Relaxed structures from a DFT study of a Si vacancy near the interface of SiO2 on 4H-SiC(11-20)

They can include metastable forms and reference structures, such as a clean host or a free molecule. Learned potentials proposed many of the starting structures, and made any amorphous part.

A periodic cell (C80H4O57Si105, charge -3, net moment 1 μB), relaxed in r2SCAN:
246
Lattice="10.6618 0 0 0 10.0772 0 0.455 0.5969 26.1351" pbc="T T T"
C 8.09 2.101 0.513
Si 2.789 0.141 0.637
C 2.812 2.066 0.575
C 6.381 9.52 0.586
Si 8.091 0.194 0.716
Si 4.558 5.175 0.729
C 4.524 7.052 0.656
C 10.034 7.211 0.746
Si 6.302 7.633 0.684
Si 1.008 2.617 0.76
Si 6.31 2.704 0.773
C 0.915 4.515 0.777
C 6.323 4.577 0.816
Si 9.905 5.34 0.795
C 1.072 9.502 0.756
Si 1.163 7.655 0.904
Si 9.005 2.711 2.141
Si 5.424 0.085 2.156
Si 0.113 0.153 2.228
C 0.105 2.036 2.248
Si 3.683 2.645 2.19
C 3.665 4.531 2.238
C 7.252 7.09 2.217
Si 9.019 7.756 2.245
C 3.642 9.602 2.198
C 8.988 9.645 2.23
C 5.445 2.006 2.252
C 9.01 4.601 2.267
Si 1.893 5.149 2.296
Si 7.23 5.211 2.312
Si 3.734 7.713 2.262
C 1.969 7.017 2.379
Si 2.774 0.147 3.746
C 2.774 2.039 3.741
C 8.116 2.071 3.717
Si 6.341 7.732 3.748
C 6.336 9.613 3.742
Si 8.098 0.177 3.78
Si 0.993 2.658 3.796
Si 6.327 2.659 3.782
C 0.993 4.541 3.818
C 6.327 4.553 3.806
Si 4.553 5.182 3.79
Si 9.886 5.194 3.814
C 4.582 7.075 3.791
C 9.886 7.095 3.788
Si 1.011 7.7 3.837
C 0.998 9.587 3.769
Si 0.106 0.136 5.322
Si 5.447 0.151 5.3
C 0.104 2.033 5.323
C 5.438 2.042 5.313
Si 3.66 2.66 5.304
Si 8.991 2.672 5.301
C 3.66 4.549 5.317
C 8.992 4.56 5.331
Si 1.887 5.181 5.348
Si 7.213 5.193 5.337
C 7.218 7.09 5.31
Si 3.67 7.703 5.322
Si 8.992 7.714 5.329
C 3.662 9.593 5.299
C 8.988 9.602 5.31
C 1.892 7.076 5.356
C 2.767 2.036 6.84
C 8.098 2.042 6.839
C 6.317 9.59 6.85
Si 0.989 2.66 6.874
Si 6.319 2.664 6.861
C 0.993 4.55 6.872
C 6.324 4.554 6.853
Si 4.549 5.181 6.86
Si 9.879 5.184 6.876
C 4.551 7.078 6.854
C 9.878 7.081 6.866
Si 0.994 7.704 6.883
Si 6.327 7.704 6.863
C 0.991 9.592 6.863
Si 2.771 10.218 6.855
Si 8.093 10.223 6.855
C 5.43 2.033 8.39
C 10.757 2.038 8.41
Si 3.652 2.658 8.394
Si 8.98 2.662 8.404
C 3.657 4.548 8.383
C 8.988 4.55 8.393
Si 1.879 5.178 8.42
Si 7.212 5.178 8.402
C 1.88 7.077 8.413
C 7.212 7.075 8.398
Si 3.661 7.699 8.4
Si 8.985 7.7 8.415
C 3.649 9.587 8.393
C 8.978 9.59 8.396
Si 5.429 10.213 8.406
Si 10.756 10.222 8.411
C 2.75 2.031 9.919
C 8.092 2.03 9.936
Si 6.312 2.663 9.947
C 0.98 4.549 9.942
C 6.34 4.552 9.91
Si 4.562 5.169 9.928
C 4.548 7.071 9.923
C 9.872 7.072 9.945
C 0.97 9.592 9.948
C 6.31 9.576 9.945
Si 2.75 10.218 9.938
Si 0.977 2.664 9.972
Si 9.866 5.171 9.952
Si 0.982 7.698 9.957
Si 6.33 7.69 9.957
Si 8.087 10.213 9.95
C 3.635 4.541 11.416
C 5.406 2.001 11.457
C 10.754 2.051 11.531
Si 3.646 2.662 11.458
Si 8.971 2.66 11.501
C 9.001 4.537 11.472
Si 1.892 5.173 11.484
Si 7.206 5.156 11.531
C 1.872 7.073 11.477
C 7.229 7.071 11.494
Si 3.645 7.693 11.456
Si 8.998 7.686 11.511
C 3.623 9.582 11.475
C 8.965 9.58 11.483
Si 5.401 10.206 11.492
Si 10.738 10.23 11.505
C 6.252 4.507 12.885
Si 4.586 5.135 12.935
C 4.573 7.026 12.93
C 2.743 2.049 12.988
C 8.048 2.001 13.016
Si 6.305 2.723 12.98
Si 9.913 5.151 13.031
C 9.885 7.047 13.048
Si 6.311 7.635 13.04
Si 1 7.711 13.034
C 0.953 9.586 13.034
Si 2.724 10.246 13.016
Si 8.028 10.176 13.026
Si 0.993 2.698 13.113
C 1.093 4.602 13.059
C 6.252 9.579 13.059
Si 3.802 7.724 14.421
Si 3.605 2.704 14.509
Si 8.937 2.744 14.468
C 9.189 4.497 14.504
C 2.029 7.234 14.546
C 8.88 9.397 14.497
C 3.691 9.583 14.499
Si 10.596 10.126 14.534
C 10.679 1.924 14.592
C 5.401 2.167 14.563
C 3.754 4.597 14.559
Si 1.998 5.34 14.614
Si 8.902 7.485 14.621
Si 5.423 10.319 14.634
C 7.032 7.051 14.755
O 6.573 5.768 15.418
H 8.412 9.827 15.392
O 5.856 3.087 15.636
H 2.931 2.233 15.737
Si 5.329 4.683 15.654
O 2.934 9.587 15.772
O 1.037 5.057 15.896
Si 10.037 5.192 15.899
O 9.693 6.821 15.928
O 4.599 7.418 15.863
Si 1.732 8.433 15.948
O 0.443 9.401 15.918
O 8.468 2.239 16.002
O 0.353 2.313 15.995
O 6.104 9.594 15.958
Si 6.147 7.951 16.101
Si 9.711 2.725 16.931
O 4.856 4.849 17.241
O 9.674 4.329 17.264
O 1.727 7.666 17.367
O 6.837 7.612 17.545
O 9.703 1.983 18.357
Si 4.729 4.394 18.764
Si 1.8 7.874 18.943
O 4.043 2.945 19.006
Si 7.21 8.243 18.98
O 8.666 8.974 19.003
O 3.371 8.154 19.255
O 5.954 9.212 19.31
O 6.214 4.335 19.393
O 0.699 8.988 19.385
O 3.815 0.481 19.563
O 3.84 5.397 19.681
O 1.482 6.535 19.806
Si 9.391 2.141 19.917
Si 4.458 9.147 19.904
Si 9.903 9.277 20.028
Si 3.407 1.92 20.064
O 1.803 2.075 20.142
O 7.848 2.483 20.227
O 7.285 7.171 20.179
O 9.782 0.717 20.553
O 10.265 3.273 20.675
Si 6.977 3.754 20.682
Si 2.602 5.735 20.662
Si 1.094 3.038 21.232
O 1.899 4.432 21.294
O 7.855 4.944 21.312
O 9.777 8.429 21.393
O 4.585 8.757 21.472
O 3.846 2.022 21.618
Si 7.257 6.408 21.596
O 5.962 3.376 21.86
O 3.136 6.604 21.925
O 5.732 6.441 22.148
Si 4.459 7.418 22.376
Si 5.06 2.301 22.629
O 1.084 2.373 22.722
O 8.176 7.028 22.764
Si 9.03 8.391 22.819
O 5.917 0.975 22.918
O 8.008 9.608 23.087
Si 7.194 0.687 23.883
O 8.095 2.039 23.902
O 4.392 7.872 23.916
O 4.503 2.888 24.012
O 10.045 3.764 24.022
O 10.162 8.306 23.968
Si 0.875 3.15 24.133
O 2.229 4.048 24.332
O 7.595 4.562 24.429
Si 8.649 3.306 24.749
Si 3.635 3.657 25.125
O 6.477 10.485 25.325
Si 3.945 8.329 25.396
Si 10.294 8.974 25.429
O 4.323 5.079 25.525
Si 7.752 5.789 25.517
O 7.423 7.404 25.473
O 0.958 9.944 25.524
O 3.855 9.968 25.484
O 9.134 10.102 25.526
O 0.772 2.448 25.595
H 6.003 2.881 25.73
O 9.367 5.636 25.684
O 2.45 7.726 25.704
H 1.898 5.516 26.048

A periodic cell (C80H4O57Si105, charge +1, net moment 1 μB), relaxed in r2SCAN:
246
Lattice="10.6618 0 0 0 10.0772 0 0.455 0.5969 26.1351" pbc="T T T"
C 8.1 2.122 0.512
Si 2.8 0.167 0.617
C 2.82 2.089 0.578
C 6.412 9.527 0.604
Si 8.114 0.22 0.703
Si 4.569 5.197 0.714
C 4.549 7.086 0.65
C 10.046 7.229 0.731
Si 6.341 7.631 0.656
Si 1.014 2.641 0.758
Si 6.325 2.731 0.759
C 0.929 4.538 0.775
C 6.334 4.603 0.809
Si 9.918 5.359 0.777
C 1.084 9.521 0.753
Si 1.174 7.676 0.878
Si 9.016 2.736 2.128
Si 0.12 0.177 2.22
Si 5.442 0.156 2.155
Si 3.692 2.676 2.18
C 3.68 4.559 2.237
C 7.263 7.114 2.22
Si 3.714 7.719 2.245
Si 9.041 7.777 2.227
C 3.669 9.624 2.194
C 9.007 9.664 2.223
C 5.457 2.044 2.25
C 0.115 2.061 2.254
C 9.022 4.627 2.263
Si 1.906 5.168 2.284
Si 7.243 5.229 2.303
C 1.976 7.039 2.367
Si 2.795 0.172 3.747
C 2.789 2.064 3.741
C 8.128 2.092 3.716
C 6.35 9.62 3.724
Si 8.121 0.199 3.753
Si 1.007 2.684 3.789
Si 6.345 2.686 3.775
C 1.011 4.566 3.817
C 6.343 4.577 3.812
Si 4.571 5.204 3.78
Si 9.903 5.217 3.801
C 4.603 7.104 3.777
C 9.907 7.119 3.783
Si 1.029 7.724 3.82
Si 6.372 7.737 3.764
C 1.021 9.614 3.764
Si 0.126 0.171 5.307
Si 5.457 0.169 5.283
C 0.123 2.062 5.326
C 5.457 2.062 5.311
Si 3.678 2.685 5.295
Si 9.01 2.695 5.286
C 3.68 4.576 5.322
C 9.011 4.583 5.33
Si 1.905 5.205 5.338
Si 7.234 5.21 5.335
C 7.244 7.107 5.318
Si 3.691 7.727 5.31
Si 9.015 7.737 5.315
C 3.68 9.616 5.299
C 9.006 9.627 5.3
C 1.912 7.101 5.352
Si 2.79 0.169 6.843
Si 8.119 0.173 6.837
C 2.788 2.063 6.847
C 8.119 2.067 6.836
Si 6.34 2.686 6.848
Si 6.348 7.729 6.85
C 6.342 9.615 6.838
Si 1.01 2.687 6.864
C 1.014 4.576 6.877
C 6.344 4.577 6.873
Si 4.569 5.205 6.859
Si 9.9 5.209 6.859
C 4.573 7.101 6.854
C 9.902 7.106 6.861
Si 1.018 7.728 6.871
C 1.012 9.616 6.857
C 5.451 2.062 8.387
C 10.782 2.065 8.415
Si 3.672 2.681 8.393
Si 9.005 2.686 8.381
C 3.678 4.572 8.404
C 9.01 4.576 8.396
Si 1.904 5.205 8.408
Si 7.234 5.203 8.404
C 1.906 7.102 8.414
C 7.237 7.1 8.405
Si 3.68 7.727 8.382
Si 9.013 7.729 8.391
C 3.673 9.615 8.398
C 9.005 9.615 8.386
Si 5.451 10.245 8.379
Si 10.782 10.249 8.394
C 2.776 2.06 9.944
C 8.111 2.059 9.922
Si 6.329 2.679 9.928
Si 4.566 5.196 9.937
Si 9.903 5.2 9.921
C 4.569 7.096 9.924
C 9.908 7.097 9.938
Si 1.017 7.73 9.939
Si 6.344 7.726 9.927
C 1.002 9.618 9.947
C 6.333 9.609 9.932
Si 2.778 10.247 9.939
Si 8.112 10.245 9.915
Si 1.004 2.686 9.963
C 1.019 4.576 9.956
C 6.34 4.573 9.951
C 5.431 2.059 11.446
C 9.009 4.565 11.444
Si 3.677 7.728 11.434
C 10.774 2.078 11.535
Si 3.658 2.665 11.492
Si 8.991 2.672 11.463
C 3.684 4.558 11.492
Si 1.898 5.202 11.497
Si 7.24 5.177 11.483
C 1.901 7.102 11.496
C 7.269 7.086 11.5
Si 9.032 7.736 11.457
C 3.657 9.612 11.505
C 9 9.612 11.459
Si 5.426 10.261 11.459
Si 10.775 10.263 11.481
C 4.663 7.031 12.922
Si 6.338 7.79 12.914
C 8.056 2.01 12.97
Si 4.609 5.147 13.001
Si 9.849 5.199 12.978
C 9.876 7.1 13.044
Si 1.029 7.759 13.03
C 0.979 9.632 13.035
C 6.3 9.616 13.005
Si 8.07 10.222 12.973
C 2.766 2.084 13.06
Si 6.276 2.601 13.053
Si 1.012 2.718 13.107
C 6.415 4.518 13.069
C 1.005 4.617 13.061
Si 2.759 10.27 13.061
C 7.243 4.77 14.305
Si 3.789 7.679 14.346
Si 8.883 2.672 14.449
C 8.767 4.57 14.422
C 5.415 2.006 14.518
O 7.192 7.451 14.545
Si 8.978 7.737 14.529
C 3.728 9.489 14.548
C 8.953 9.558 14.491
Si 10.676 10.229 14.53
C 10.665 2.046 14.606
Si 3.736 2.66 14.611
C 3.681 4.621 14.617
Si 1.862 5.34 14.589
C 2.032 7.209 14.557
Si 5.428 10.31 14.577
H 8.461 9.961 15.385
O 6.532 4.974 15.498
O 0.708 5.117 15.727
O 4.876 7.008 15.705
H 2.958 2.237 15.799
Si 4.931 5.179 15.843
Si 9.749 5.284 15.879
O 9.403 6.901 15.871
O 3.119 9.367 15.909
O 6.101 9.443 15.869
O 0.57 9.477 15.875
O 8.399 2.265 15.98
O 0.287 2.445 16.01
Si 6.328 7.876 16.003
Si 1.766 8.396 16.002
Si 9.617 2.775 16.952
O 9.437 4.396 17.201
O 4.621 4.888 17.372
O 7.018 7.437 17.373
O 1.608 7.558 17.359
O 9.673 2.053 18.356
Si 4.633 4.394 18.926
Si 7.204 8.101 18.904
O 8.609 8.907 18.944
Si 1.706 7.821 18.957
O 5.853 8.967 19.046
O 3.934 2.965 19.106
O 3.262 8.179 19.173
O 0.603 8.941 19.327
O 6.171 4.318 19.371
O 3.926 0.487 19.533
O 3.821 5.45 19.816
O 1.429 6.5 19.849
Si 4.431 9.081 19.812
Si 9.349 2.13 19.937
Si 9.824 9.232 20.004
Si 3.371 1.846 20.126
O 7.255 7.066 20.119
O 1.763 1.972 20.188
O 7.802 2.466 20.192
O 9.701 0.675 20.492
O 10.244 3.224 20.708
Si 6.926 3.719 20.678
Si 2.533 5.729 20.765
Si 1.073 2.971 21.268
O 1.873 4.376 21.317
O 7.806 4.893 21.326
O 9.707 8.401 21.37
O 4.61 8.686 21.365
Si 7.218 6.366 21.59
O 3.782 1.918 21.683
O 5.874 3.313 21.804
O 3.062 6.633 22
O 5.688 6.403 22.125
Si 4.441 7.412 22.362
Si 5.019 2.254 22.651
O 8.128 7.017 22.747
O 1.069 2.322 22.758
Si 8.994 8.376 22.819
O 5.885 0.942 22.962
O 7.981 9.593 23.112
Si 7.175 0.673 23.909
O 8.062 2.034 23.918
O 4.427 7.932 23.886
O 4.508 2.902 24.023
O 10.039 3.755 24.015
O 10.148 8.307 23.952
Si 0.866 3.139 24.144
O 2.218 4.047 24.335
O 7.593 4.569 24.425
Si 8.644 3.307 24.734
Si 3.63 3.679 25.117
Si 3.967 8.363 25.369
Si 10.304 8.991 25.402
O 6.467 10.47 25.368
O 4.319 5.103 25.524
Si 7.77 5.797 25.501
O 7.455 7.422 25.463
O 0.97 9.964 25.526
O 3.871 10.001 25.478
O 9.147 10.121 25.518
O 0.763 2.459 25.617
H 6.007 2.889 25.731
O 9.382 5.644 25.672
O 2.478 7.751 25.692
H 1.912 5.534 26.042

A periodic cell (C80H4O57Si105, charge +2), relaxed in HSE06:
246
Lattice="10.6618 0 0 0 10.0772 0 0.455 0.5969 26.1351" pbc="T T T"
C 8.103 2.116 0.536
Si 2.798 0.156 0.629
C 2.824 2.079 0.593
C 6.411 9.52 0.613
Si 8.113 0.212 0.722
Si 4.572 5.19 0.733
C 4.549 7.078 0.661
C 10.048 7.221 0.747
Si 6.342 7.621 0.671
Si 1.021 2.636 0.769
Si 6.329 2.726 0.777
C 0.934 4.531 0.794
C 6.335 4.595 0.836
Si 9.923 5.352 0.798
C 1.079 9.514 0.761
Si 1.176 7.67 0.894
Si 9.018 2.728 2.14
Si 5.444 0.147 2.163
Si 0.122 0.17 2.228
Si 3.695 2.667 2.19
C 7.267 7.108 2.236
Si 9.043 7.771 2.238
C 3.67 9.616 2.205
C 9.01 9.657 2.238
C 5.458 2.035 2.265
C 0.116 2.054 2.265
C 3.682 4.551 2.254
C 9.024 4.62 2.282
Si 1.91 5.16 2.297
Si 7.248 5.224 2.321
Si 3.716 7.713 2.252
C 1.981 7.031 2.382
C 8.129 2.086 3.727
C 6.352 9.614 3.734
Si 2.796 0.166 3.751
Si 8.122 0.194 3.76
C 2.789 2.058 3.751
Si 1.008 2.678 3.794
Si 6.347 2.68 3.783
C 1.012 4.559 3.83
C 6.344 4.57 3.828
Si 4.574 5.198 3.788
Si 9.908 5.212 3.81
C 4.607 7.098 3.786
C 9.911 7.113 3.794
Si 1.031 7.718 3.826
Si 6.374 7.731 3.77
C 1.023 9.607 3.774
Si 0.127 0.166 5.307
Si 5.457 0.165 5.282
C 0.123 2.056 5.333
C 5.457 2.057 5.32
Si 3.679 2.68 5.295
Si 9.012 2.69 5.287
C 3.682 4.571 5.331
C 9.012 4.577 5.339
Si 1.908 5.201 5.34
Si 7.238 5.206 5.34
C 7.247 7.102 5.326
Si 3.693 7.722 5.309
Si 9.018 7.732 5.316
C 3.682 9.611 5.305
C 9.008 9.622 5.307
C 1.916 7.096 5.36
Si 2.79 0.166 6.839
Si 8.12 0.17 6.833
C 8.118 2.062 6.839
Si 6.341 2.683 6.846
Si 6.35 7.726 6.846
C 6.344 9.612 6.842
C 2.788 2.06 6.852
Si 1.012 2.683 6.861
C 1.015 4.572 6.882
C 6.345 4.573 6.882
Si 4.571 5.202 6.857
Si 9.903 5.206 6.855
C 4.577 7.098 6.857
C 9.906 7.102 6.865
Si 1.02 7.725 6.868
C 1.014 9.613 6.86
C 5.45 2.06 8.39
C 10.781 2.062 8.415
Si 3.672 2.679 8.386
Si 9.006 2.683 8.371
C 3.68 4.57 8.407
C 9.01 4.573 8.395
Si 1.907 5.203 8.4
Si 7.237 5.205 8.398
C 1.91 7.099 8.414
C 7.241 7.099 8.406
Si 3.682 7.726 8.373
Si 9.016 7.727 8.383
C 3.675 9.613 8.398
C 9.006 9.613 8.385
Si 5.45 10.244 8.37
Si 10.783 10.247 8.385
C 2.776 2.058 9.943
C 8.109 2.056 9.917
Si 6.332 2.682 9.914
Si 4.564 5.198 9.928
Si 9.912 5.2 9.901
C 4.572 7.096 9.92
C 9.912 7.094 9.934
Si 1.02 7.73 9.928
Si 6.344 7.728 9.915
C 1.003 9.617 9.942
C 6.333 9.612 9.931
Si 2.777 10.245 9.927
Si 8.112 10.242 9.902
Si 1.004 2.684 9.951
C 1.022 4.573 9.951
C 6.34 4.574 9.957
C 5.43 2.077 11.445
Si 8.995 2.666 11.439
C 9.014 4.559 11.428
Si 3.677 7.73 11.417
Si 9.037 7.733 11.442
Si 5.424 10.262 11.446
C 10.772 2.076 11.529
Si 3.647 2.665 11.483
C 3.68 4.557 11.49
Si 1.893 5.206 11.482
Si 7.263 5.18 11.456
C 1.903 7.104 11.491
C 7.273 7.084 11.493
C 3.658 9.615 11.498
C 9.001 9.608 11.451
Si 10.777 10.261 11.466
Si 9.845 5.198 12.944
C 4.669 7.024 12.908
Si 6.338 7.794 12.895
C 8.052 2.009 12.955
Si 6.274 2.555 13.042
C 0.993 4.617 13.048
Si 4.58 5.148 12.999
C 9.88 7.094 13.038
Si 1.033 7.762 13.018
C 0.979 9.635 13.024
C 6.298 9.62 12.995
Si 8.071 10.213 12.953
Si 2.759 10.267 13.046
C 2.76 2.083 13.055
Si 1.007 2.718 13.089
C 6.435 4.559 13.088
C 7.209 4.75 14.303
Si 3.786 7.678 14.321
Si 8.875 2.646 14.433
C 8.7 4.603 14.402
C 5.409 2.009 14.508
O 7.196 7.432 14.524
Si 8.979 7.745 14.511
C 3.723 9.487 14.543
C 8.949 9.565 14.477
Si 10.673 10.235 14.51
C 10.657 2.071 14.6
Si 3.722 2.655 14.599
C 3.664 4.62 14.607
Si 1.839 5.348 14.571
C 2.033 7.211 14.551
Si 5.422 10.305 14.561
O 6.548 4.927 15.438
H 8.456 9.962 15.373
O 0.664 5.126 15.684
O 4.909 6.975 15.686
H 2.961 2.239 15.799
Si 4.897 5.186 15.835
O 6.103 9.437 15.841
O 0.573 9.489 15.849
Si 9.719 5.299 15.883
O 9.383 6.907 15.855
O 3.12 9.375 15.878
O 8.4 2.286 15.965
O 0.278 2.459 15.981
Si 6.34 7.88 15.998
Si 1.767 8.41 15.996
Si 9.623 2.779 16.948
O 9.418 4.398 17.182
O 4.679 4.843 17.35
O 1.613 7.579 17.349
O 7.026 7.44 17.358
O 9.688 2.065 18.343
Si 4.635 4.387 18.931
Si 7.192 8.098 18.91
Si 1.685 7.835 18.957
O 5.824 8.932 19.025
O 8.583 8.917 18.95
O 3.927 2.969 19.1
O 3.228 8.22 19.183
O 0.564 8.936 19.304
O 6.16 4.322 19.393
O 3.965 0.506 19.541
O 3.797 5.47 19.753
O 1.418 6.507 19.832
Si 4.421 9.088 19.821
Si 9.362 2.145 19.93
Si 9.803 9.238 20.008
Si 3.388 1.852 20.14
O 7.253 7.059 20.112
O 1.781 1.962 20.206
O 7.82 2.499 20.164
O 9.694 0.686 20.471
O 10.268 3.229 20.691
Si 6.938 3.729 20.692
Si 2.531 5.738 20.738
Si 1.09 2.978 21.271
O 1.891 4.38 21.289
O 7.809 4.91 21.329
O 9.701 8.429 21.381
O 4.605 8.691 21.368
Si 7.217 6.379 21.594
O 3.808 1.941 21.688
O 5.911 3.303 21.826
O 3.069 6.634 21.968
O 5.688 6.419 22.12
Si 4.436 7.416 22.364
Si 5.036 2.26 22.672
O 8.125 7.038 22.74
O 1.077 2.35 22.764
Si 8.994 8.391 22.834
O 5.891 0.948 22.996
O 7.985 9.604 23.136
Si 7.181 0.677 23.94
O 4.4 7.922 23.889
O 8.067 2.033 23.955
O 4.513 2.914 24.034
O 10.042 3.75 24.041
O 10.147 8.312 23.965
Si 0.871 3.147 24.161
O 2.222 4.049 24.361
O 7.599 4.562 24.458
Si 8.651 3.305 24.766
Si 3.635 3.677 25.135
Si 3.96 8.354 25.379
Si 10.305 8.986 25.419
O 6.476 10.467 25.397
Si 7.775 5.786 25.532
O 7.458 7.406 25.489
O 3.87 9.988 25.496
O 9.147 10.111 25.542
O 0.773 2.458 25.629
O 4.323 5.095 25.55
O 0.967 9.957 25.556
H 6.008 2.888 25.748
O 9.384 5.629 25.701
O 2.476 7.744 25.712
H 1.912 5.53 26.059

A periodic cell (C80H4O57Si105, charge +1, net moment 1 μB), relaxed in HSE06:
246
Lattice="10.6618 0 0 0 10.0772 0 0.455 0.5969 26.1351" pbc="T T T"
C 8.101 2.115 0.536
Si 2.797 0.155 0.632
C 2.823 2.079 0.592
C 6.41 9.52 0.614
Si 8.112 0.211 0.725
Si 4.57 5.19 0.736
C 4.548 7.077 0.662
C 10.047 7.221 0.747
Si 6.341 7.62 0.674
Si 1.02 2.634 0.77
Si 6.327 2.725 0.779
C 0.932 4.53 0.794
C 6.334 4.595 0.837
Si 9.921 5.351 0.802
C 1.077 9.513 0.761
Si 1.175 7.668 0.896
Si 9.017 2.726 2.144
Si 5.444 0.145 2.166
Si 0.122 0.168 2.231
Si 3.694 2.665 2.192
C 7.266 7.106 2.235
Si 9.043 7.769 2.241
C 3.669 9.615 2.205
C 9.009 9.656 2.239
C 5.457 2.033 2.264
C 0.115 2.052 2.264
C 3.681 4.55 2.254
C 9.023 4.618 2.282
Si 1.908 5.158 2.3
Si 7.246 5.222 2.324
Si 3.715 7.711 2.255
C 1.98 7.029 2.381
C 2.788 2.055 3.749
C 8.128 2.084 3.726
C 6.351 9.612 3.733
Si 2.795 0.163 3.755
Si 8.121 0.192 3.764
Si 1.007 2.675 3.797
Si 6.345 2.678 3.786
C 1.012 4.557 3.829
C 6.343 4.568 3.826
Si 4.573 5.196 3.791
Si 9.906 5.21 3.814
C 4.606 7.096 3.785
C 9.911 7.111 3.793
Si 1.031 7.716 3.83
Si 6.374 7.729 3.774
C 1.022 9.605 3.773
Si 0.127 0.163 5.312
Si 5.457 0.162 5.287
C 0.122 2.053 5.332
C 5.456 2.054 5.318
Si 3.678 2.677 5.3
Si 9.011 2.688 5.292
C 3.681 4.568 5.329
C 9.012 4.575 5.338
Si 1.907 5.197 5.345
Si 7.237 5.203 5.344
C 7.247 7.099 5.325
Si 3.693 7.719 5.314
Si 9.017 7.729 5.321
C 3.682 9.608 5.304
C 9.007 9.619 5.306
C 1.916 7.093 5.359
Si 2.79 0.163 6.844
Si 8.119 0.167 6.839
C 2.787 2.056 6.849
C 8.118 2.06 6.838
Si 6.34 2.679 6.85
C 6.343 9.608 6.839
Si 1.01 2.68 6.866
C 1.014 4.569 6.88
C 6.345 4.57 6.877
Si 4.571 5.198 6.861
Si 9.902 5.202 6.862
C 4.577 7.094 6.856
C 9.906 7.099 6.863
Si 1.02 7.722 6.874
Si 6.35 7.722 6.852
C 1.013 9.61 6.859
C 5.449 2.055 8.384
C 10.78 2.059 8.413
Si 3.672 2.675 8.391
Si 9.005 2.68 8.379
C 3.678 4.566 8.403
C 9.011 4.57 8.394
Si 1.906 5.199 8.407
Si 7.236 5.198 8.403
C 1.909 7.096 8.413
C 7.241 7.094 8.404
Si 3.682 7.721 8.38
Si 9.016 7.723 8.389
C 3.674 9.609 8.395
C 9.006 9.609 8.384
Si 5.451 10.239 8.376
Si 10.782 10.243 8.391
C 2.774 2.054 9.938
C 8.11 2.054 9.915
Si 6.329 2.675 9.921
C 6.341 4.569 9.947
Si 4.567 5.191 9.932
Si 9.906 5.196 9.915
C 4.572 7.091 9.918
C 9.911 7.091 9.932
Si 1.019 7.725 9.934
Si 6.346 7.721 9.923
C 1.003 9.613 9.94
C 6.334 9.604 9.926
Si 2.778 10.242 9.932
Si 8.111 10.24 9.909
Si 1.003 2.681 9.957
C 1.02 4.57 9.951
C 5.429 2.055 11.434
C 9.01 4.561 11.434
Si 3.679 7.724 11.424
Si 9.035 7.732 11.447
C 9.001 9.608 11.448
Si 5.425 10.258 11.448
C 10.772 2.074 11.525
Si 3.657 2.66 11.483
Si 8.99 2.668 11.453
C 3.684 4.553 11.482
Si 1.899 5.197 11.488
Si 7.242 5.173 11.476
C 1.904 7.098 11.488
C 7.273 7.082 11.492
C 3.657 9.608 11.494
Si 10.775 10.259 11.47
C 4.668 7.027 12.907
Si 6.341 7.789 12.902
C 8.054 2.007 12.956
C 2.763 2.081 13.047
Si 6.275 2.598 13.036
C 1.004 4.614 13.048
Si 4.612 5.143 12.987
Si 9.85 5.196 12.964
C 9.88 7.097 13.03
Si 1.031 7.757 13.018
C 0.981 9.63 13.02
C 6.298 9.615 12.99
Si 8.068 10.22 12.957
Si 2.761 10.266 13.046
Si 1.009 2.713 13.093
C 6.417 4.514 13.057
C 7.239 4.76 14.292
Si 3.793 7.676 14.327
Si 8.884 2.672 14.432
C 8.762 4.569 14.403
C 5.41 2.004 14.497
C 2.036 7.209 14.545
O 7.191 7.457 14.528
Si 8.976 7.736 14.51
C 3.722 9.486 14.537
C 8.951 9.558 14.472
Si 10.674 10.229 14.509
C 10.665 2.047 14.594
Si 3.735 2.662 14.591
C 3.682 4.623 14.6
Si 1.863 5.341 14.57
Si 5.422 10.309 14.555
H 8.459 9.962 15.364
O 6.533 4.975 15.469
O 0.706 5.126 15.703
O 4.882 7.006 15.686
H 2.961 2.248 15.785
Si 4.935 5.181 15.823
O 9.396 6.899 15.848
O 6.096 9.445 15.845
Si 9.749 5.286 15.853
O 3.11 9.382 15.871
O 0.564 9.472 15.85
O 8.408 2.267 15.965
O 0.286 2.454 15.974
Si 6.327 7.882 15.983
Si 1.767 8.405 15.983
Si 9.627 2.785 16.927
O 9.442 4.403 17.174
O 4.638 4.884 17.351
O 7.012 7.46 17.359
O 1.62 7.586 17.351
O 9.7 2.078 18.335
Si 4.621 4.408 18.91
Si 7.186 8.113 18.894
O 8.58 8.929 18.95
Si 1.685 7.845 18.95
O 5.826 8.957 19.043
O 3.921 2.984 19.097
O 3.227 8.226 19.197
O 0.565 8.947 19.308
O 6.145 4.336 19.387
O 3.953 0.518 19.548
O 3.793 5.473 19.772
O 1.413 6.522 19.838
Si 4.418 9.101 19.824
Si 9.36 2.159 19.91
Si 9.8 9.254 20
Si 3.383 1.871 20.134
O 7.817 2.513 20.149
O 7.249 7.075 20.103
O 1.777 1.981 20.209
O 9.688 0.701 20.466
O 10.257 3.238 20.695
Si 6.932 3.741 20.674
Si 2.523 5.75 20.741
Si 1.079 2.992 21.269
O 1.873 4.398 21.302
O 7.802 4.921 21.317
O 9.701 8.448 21.38
O 4.597 8.708 21.376
Si 7.212 6.391 21.578
O 3.806 1.959 21.685
O 5.921 3.307 21.822
O 3.062 6.645 21.976
O 5.686 6.432 22.116
Si 4.431 7.426 22.361
Si 5.037 2.272 22.665
O 8.123 7.045 22.729
O 1.072 2.357 22.763
Si 8.991 8.398 22.827
O 5.886 0.956 22.998
O 7.979 9.608 23.139
Si 7.175 0.682 23.94
O 4.402 7.924 23.892
O 8.066 2.034 23.957
O 4.515 2.924 24.03
O 10.04 3.753 24.045
O 10.14 8.316 23.963
Si 0.87 3.149 24.161
O 2.221 4.051 24.362
O 7.598 4.563 24.459
Si 8.649 3.306 24.769
Si 3.634 3.678 25.136
Si 3.96 8.353 25.381
Si 10.302 8.985 25.419
O 6.474 10.469 25.397
Si 7.773 5.786 25.535
O 7.455 7.406 25.489
O 3.868 9.988 25.497
O 9.146 10.111 25.543
O 0.774 2.457 25.627
O 4.321 5.096 25.551
O 0.965 9.956 25.555
H 6.009 2.89 25.748
O 9.382 5.631 25.702
O 2.475 7.745 25.711
H 1.911 5.529 26.06
